[r²SCAN+rVV10 with HSE06 band edges] tellurium dioxide (100) on a molybdenum diselenide (0001) substrate, lattice match 2: VBO (TeO2 − MoSe2) = -0.983 eV, CBO (TeO2 − MoSe2) = 1.74 eV
[r²SCAN+rVV10 with HSE06 band edges] Cu2ZnGeTe4(100) on a monoclinic gallium oxide (100) substrate, lattice match 2: VBO (Cu2ZnGeTe4 − Ga2O3) = 3.04 eV, CBO (Cu2ZnGeTe4 − Ga2O3) = -0.740 eV
[r²SCAN+rVV10 with HSE06 band edges] Fd-3m Si(100) on R-3m B6O(10-11): VBO (Si − B6O) = 0.574 eV, CBO (Si − B6O) = -1.11 eV
[r²SCAN+rVV10 with HSE06 band edges] strontium germanate (100) on a barium ditelluride (101) substrate, lattice match 2: VBO (SrGeO3 − BaTe2) = -3.58 eV, CBO (SrGeO3 − BaTe2) = 0.608 eV
[r²SCAN+rVV10 with HSE06 band edges] Gd3BiO3(20-1) on a silicon(111) substrate, lattice match 3 (remark: 4f levels left out): VBO (Gd3BiO3 − Si) = 0.495 eV, CBO (Gd3BiO3 − Si) = 0.000473 eV
[r²SCAN+rVV10 with HSE06 band edges] potassium niobate (010) on an indium phosphide (110) substrate: VBO (KNbO3 − InP) = -3.32 eV, CBO (KNbO3 − InP) = -1.41 eV
[r²SCAN+rVV10 with HSE06 band edges] zirconium oxysulfide (110) on a copper indium sulfide (110) substrate: VBO (ZrOS − CuInS2) = -1.39 eV, CBO (ZrOS − CuInS2) = 0.907 eV
[r²SCAN+rVV10 with HSE06 band edges] beryllium oxide (11-20) on an AgLaOS(001) substrate: VBO (BeO − AgLaOS) = -4.24 eV, CBO (BeO − AgLaOS) = 2.96 eV
[r²SCAN+rVV10 with HSE06 band edges] titanium nickel tin (100) on a barium tungstate (001) substrate: VBO (TiNiSn − BaWO4) = 4.38 eV, CBO (TiNiSn − BaWO4) = -1.24 eV
[r²SCAN+rVV10 with HSE06 band edges] R-3c Al2O3(0001) on Fm-3m NaBr(110): VBO (Al2O3 − NaBr) = -0.998 eV, CBO (Al2O3 − NaBr) = 1.86 eV
[r²SCAN+rVV10 with HSE06 band edges] tungsten disulfide (0001) on a strontium disulfide (112) substrate: VBO (WS2 − SrS2) = -0.786 eV, CBO (WS2 − SrS2) = -1.66 eV
[r²SCAN+rVV10 with HSE06 band edges] I-4 ZnAl2Se4(100) on Cm InGa3N4(010) [wurtzite (11-20)]: VBO (ZnAl2Se4 − InGa3N4) = -0.657 eV, CBO (ZnAl2Se4 − InGa3N4) = 0.385 eV